Computed values

* Sc2SbAsO6 (R3m), -1.6% biaxial strain in the (10-10) plane: HSE06+BSE electron–hole binding energy of the lowest direct excitonic state 0.566 eV, lowest bright exciton energy 4.764 eV, index of refraction n at a wavelength of 589 nm accounting for electron-hole attraction 2.204
* Mg₂BaO₃ (No. 71): HSE06+BSE electron–hole binding energy of the lowest direct excitonic state 0.504 eV, index of refraction n at a wavelength of 589 nm accounting for electron-hole attraction 2.016
* beta-KrF₂, at 1.5 GPa: HSE06+BSE electron–hole binding energy of the lowest direct excitonic state 4.001 eV, lowest bright exciton energy 4.283 eV
* BeMg₃P₂N₆ (No. 1): HSE06+BSE electron–hole binding energy of the lowest direct excitonic state 0.513 eV, lowest bright exciton energy 5.604 eV, index of refraction n at a wavelength of 589 nm accounting for electron-hole attraction 2.129
* VAlO₄ (No. 63): HSE06+BSE electron–hole binding energy of the lowest direct excitonic state 1.242 eV, lowest bright exciton energy 3.616 eV, index of refraction n at a wavelength of 589 nm accounting for electron-hole attraction 2.124
* VScO₄ (No. 63), on the lattice of AlVO4: HSE06+BSE electron–hole binding energy of the lowest direct excitonic state 0.716 eV, lowest bright exciton energy 3.754 eV, index of refraction n at a wavelength of 589 nm accounting for electron-hole attraction 2.293
* CaGeP₂O₈ (No. 12): HSE06+BSE electron–hole binding energy of the lowest direct excitonic state 1.045 eV, index of refraction n at a wavelength of 589 nm accounting for electron-hole attraction 1.739
* CaSiN₂ (No. 122): HSE06+BSE electron–hole binding energy of the lowest direct excitonic state 0.517 eV, lowest bright exciton energy 5.070 eV, index of refraction n at a wavelength of 589 nm accounting for electron-hole attraction 2.260
* La₂Br₄ICl (No. 38), at 4 GPa: HSE06+BSE (remark: doubtful) electron–hole binding energy of the lowest direct excitonic state 0.527 eV, index of refraction n at a wavelength of 589 nm accounting for electron-hole attraction 2.299
* SiO₂ (No. 5): HSE06+BSE electron–hole binding energy of the lowest direct excitonic state 1.331 eV, index of refraction n at a wavelength of 589 nm accounting for electron-hole attraction 1.536; vs experimental value: SiO2 (quartz, P3121): refractive index = 1.54 (natural); SiO2 (α-quartz, P3121): exciton binding energy = 0.6 eV (single crystal, approximate, absorption edge minus first exciton peak)
* MnZrSr₂O₆ (No. 225): HSE06+BSE (remark: not the ground state) electron–hole binding energy of the lowest direct excitonic state 1.079 eV
* NbLu₂LiO₆ (No. 146), on the lattice of LiLa2NbO6: HSE06+BSE (remark: doubtful) electron–hole binding energy of the lowest direct excitonic state 0.722 eV, lowest bright exciton energy 4.181 eV, index of refraction n at a wavelength of 589 nm accounting for electron-hole attraction 2.181